First-principles data

formula & symmetry & functional & color coordinate L* & CIELAB a* (+ red, − green) & CIELAB b* & C* \\
\hline
AuCd₃ & No. 185 & r2SCAN meta-GGA & 90 & -1 & -3 & 3 \\
LiPaNi₄ & No. 216 & r2SCAN meta-GGA & 79 & 1 & -2 & 2 \\
V₂MoCr & No. 166 & r2SCAN meta-GGA & 81 & -1 & 0.00 & 1 \\
Nb4Ir5In & P4/mmm & r2SCAN meta-GGA & 81 & -4 & -2 & 4 \\
VAs & I41md & r2SCAN meta-GGA & 74 & 2 & 3 & 4 \\
Ag₄Au₃Sn₂ & No. 12 & r2SCAN meta-GGA & 89 & 0.00 & 6 & 6 \\
ScAg₂Au & No. 119 & r2SCAN meta-GGA & 74 & 2 & 6 & 7 \\
CuZn₆Ga & No. 123 & r2SCAN meta-GGA & 94 & 2 & 8 & 9 \\
Hf4GaPN2 & P-6m2 & r2SCAN meta-GGA & 77 & 1 & -1 & 2 \\
Mg₂Ag₄ZnGa₂ & No. 12 & r2SCAN meta-GGA & 91 & 0.00 & 2 & 2 \\
Sr₂Pt₅Si₄ & No. 69 & r2SCAN meta-GGA & 74 & 1 & 7 & 7 \\
SrLaGa₃ & No. 63 & r2SCAN meta-GGA & 75 & 1 & 2 & 2 \\